Computed values

## S diffusion along the Σ27 (115)[1-10] symmetric tilt grain boundary in fcc Cu
RPBE results
remark: the same calculation in r2SCAN missed its lab check
Em of the S–vacancy complex on Cu sites, ∥ [1-10]: 0.56 eV
Em of the S–vacancy complex on Cu sites, ∥ [55-2]: 0.60 eV
Em(S_i) along [1-10], interstitial or interstitialcy: 0.28 eV
Em(S_i) along [55-2], interstitial or interstitialcy: 1.14 eV